We ran r2SCAN on SrPtSn2Ge (space group I4mm) and found that its electric field gradient (EFG) Vzz at platinum nuclei is -9.20 ×10²¹ V/m² and its ηQ(Pt) is 0.00.
When F12Os2Ra (space group P-1, triclinic) is calculated with r²SCAN+rVV10, the electric field gradient (EFG) Vzz at osmium nuclei is -2.37 ×10²¹ V/m², the ηQ(Os) is 0.75, the magnitude of e²qQ/h at the Os site is 49.2 MHz and the highest Os NQR frequency is 26.8 MHz.
When pyrochlore F6Hg2Ni2S is calculated with r²SCAN+U, the electric field gradient (EFG) Vzz at mercury nuclei is -55.0 ×10²¹ V/m², the ηQ(Hg) is 0.00, the magnitude of e²qQ/h at the Hg site is 514 MHz, the highest Hg NQR frequency is 257 MHz and the ηQ(Ni) is 0.49.
We ran r2SCAN on Ca3In2Pt2 (space group Pbcm, orthorhombic) and found that its electric field gradient (EFG) Vzz at platinum nuclei is 27.1 ×10²¹ V/m² and its ηQ(Pt) is 0.47.
We ran r2SCAN on AuLa2Zn2 (space group C2/m, monoclinic) and found that its electric field gradient (EFG) Vzz at gold nuclei is 32.6 ×10²¹ V/m², its ηQ(Au) is 0.39, its magnitude of e²qQ/h at the Au site is 431 MHz and its highest Au NQR frequency is 221 MHz.
We ran r2SCAN on CrNi2Pt (space group P4/mmm, tetragonal) and found that its electric field gradient (EFG) Vzz at platinum nuclei is -5.11 ×10²¹ V/m² and its ηQ(Pt) is 0.00.
We ran r2SCAN on Ir2LaScZr (space group I-4m2, tetragonal) and found that its electric field gradient (EFG) Vzz at iridium nuclei is -26.5 ×10²¹ V/m², its ηQ(Ir) is 0.01, its magnitude of e²qQ/h at the Ir site is 523 MHz and its highest Ir NQR frequency is 262 MHz.
When KNiO8Os2 (space group C2/m, monoclinic) is calculated with r²SCAN+U, the electric field gradient (EFG) Vzz at osmium nuclei is -10.5 ×10²¹ V/m², the ηQ(Os) is 0.55, the magnitude of e²qQ/h at the Os site is 218 MHz and the highest Os NQR frequency is 115 MHz.